IrMnLiO6 (space group P312), (11-20) surface plane, film thickness 5.0 Å
functional: HISS
magnetization M: 0.3 μB/atom

WCo5Pt6 (space group Cmmm), (010) surface, 11.3 Å film
functional: r2SCAN
magnetization M: 0.8 μB/atom

MnCoPtGa, (110) film, about 8 Å thick, with Fe for the outermost Co
functional: r2SCAN
magnetization M: 1.6 μB/atom

Co3Cr (space group Pm-3m), (111) surface plane, film thickness 4.0 Å
functional: r2SCAN
remark: doubtful: the cells may be in different spin or electronic states, so their differences needn't come from the stated change
magnetization M: 0.4 μB/atom

Mn3Zr3Ge2Si, slab model of the (10-10) surface, film thickness ~11 Å, plane indexed on the ordered lattice, Sn replacing the outermost Ge atoms
functional: PBEsol
magnetization M: 0.7 μB/atom

CrSnAgSe3 (space group Cmcm), (010) surface plane, film thickness 14.4 Å
functional: PBEsol
magnetization M: 0.5 μB/atom

Ni3Co2V (space group Cm)
functional: PBEsol
remark: doubtful
magnetization M: 0.4 μB/atom

MnFe2GeN (space group I4/mcm)
functional: vdW-DF2
remark: not the ground state
magnetization M: 0.2 μB/atom

Al5Mn2Sc (space group I4/mmm)
functional: r2SCAN
magnetization M: 0.7 μB/atom

Al3AgCo2 (space group P4/mmm), (110) surface plane, film thickness 4.0 Å
functional: r2SCAN
magnetization M: 0.4 μB/atom

PtGdP (space group P-6m2), (11-20) surface plane, film thickness 4.1 Å
functional: r2SCAN
magnetization M: 2.4 μB/atom

Co2Cu2Al (space group I4/mmm), (001) surface, 7.1 Å film
functional: LDA
magnetization M: 0.3 μB/atom

Ni4Pd4Rh (space group I4/mmm), (110) surface plane, film thickness 5.6 Å
functional: r2SCAN
magnetization M: 0.7 μB/atom

Al2CuCo3 (space group P4mm), (110) surface plane, film thickness 3.9 Å
functional: HSE06
magnetization M: 0.9 μB/atom

Ni3CoNb2 (space group P6_3/mmc)
functional: r2SCAN
magnetization M: 0.5 μB/atom

Mn5Ge, slab model of the (100) surface, thickness ~7 Å, Cu replacing the outermost Mn atoms
functional: PBEsol
remark: doubtful: the cells may be in different spin or electronic states, so their differences needn't come from the stated change
magnetization M: 0.5 μB/atom

Ga3ZnCo4 (space group R-3m), (10-10) surface plane, film thickness 3.5 Å
functional: HSE06
magnetization M: 0.8 μB/atom

Pt8Co (space group I4/mmm), (100) surface plane, film thickness 12.4 Å
functional: PBEsol
magnetization M: 0.4 μB/atom

Ni2PtCo2, slab model of the (10-11) surface, ca. 9 Å thick, in the ordered crystal's own setting
functional: PBEsol
magnetization M: 1.1 μB/atom

MnBaAs2O8 (space group C2/m), (100) surface plane, film thickness 8.1 Å
functional: PBEsol+U
remark: not the ground state
magnetization M: 0.1 μB/atom

FeRh4Si2 (space group R-3m), (0001) surface, 13.3 Å film
functional: HSE06
magnetization M: 0.7 μB/atom

Ir4FeRu (space group Pmmm), (110) surface plane, film thickness 6.5 Å
functional: PBEsol
magnetization M: 0.4 μB/atom

Mn2GeSe4 (space group I-42m), (101) surface plane, film thickness 5.1 Å
functional: r2SCAN
remark: not the ground state
magnetization M: 1.4 μB/atom

Ti5Mn4Fe (space group P4/mmm)
functional: PBEsol
magnetization M: 0.2 μB/atom

CoIrSc2 (space group Fm-3m)
functional: r2SCAN
magnetization M: 0.1 μB/atom

Ru2ZrSi2, slab model of the (100) surface, film thickness ~8 Å, plane indexed on the ordered lattice, Pd replacing the outermost Ru atoms
functional: r2SCAN
magnetization M: 0.1 μB/atom

Co2MnFe6 (space group R-3)
functional: LDA
magnetization M: 2.0 μB/atom

oP10-CrB4, (001) surface plane, film thickness 7.1 Å
functional: r2SCAN+rVV10
magnetization M: 0.2 μB/atom

MnSb2O6 (space group P-31m), (11-20) surface plane, film thickness 7.8 Å
functional: HSE12s
magnetization M: 0.6 μB/atom

ZnCoRhTa (space group F-43m)
functional: HSE06
magnetization M: 0.2 μB/atom

Gd2SCl4 (space group C2/c)
functional: r2SCAN
magnetization M: 2.0 μB/atom

Al2MnV, slab model of the (110) surface, thickness ~12 Å, Ga replacing the outermost Al atoms
functional: PBEsol
remark: doubtful
magnetization M: 0.2 μB/atom